Task: estimate the HSE06 hybrid DFT result for an O vacancy plus H close to the interface between Al2O3 and the (0001) face of Al0.25Ga0.75N (0.8 Å into the amorphous Al2O3 from interface 1, the Ga face, (0001), of Al0.25Ga0.75N against Al2O3) (remark: one site in one model; not checked against measurements).
Answer: binding energy (positive if bound) relative to interstitial H 4.8 Å into the amorphous Al2O3 (Fermi level at the CBM of Al0.25Ga0.75N) -0.08 eV